Crystal	Symmetry	Case	Theory	Remark	Result
monoclinic Cu2SiS3	-	-	r2SCAN meta-GGA	signs depend on the cell's orientation	piezoelectric modulus e31 -0.07 C/m2; piezoelectric modulus e32 -0.02 C/m2; piezoelectric modulus e33 -0.12 C/m2; piezoelectric modulus e35 -0.02 C/m2
silver indium telluride	P-4m2	electrons as charge carriers	HSE06 + SOC	-	max. power factor/τ (Seebeck magnitude ≥ 100 μV/K, T = 300 K) 0.95 ×10¹⁰ W/(m K² s); max. power factor/τ (Seebeck magnitude ≥ 100 μV/K, T = 600 K) 9.3 ×10¹⁰ W/(m K² s)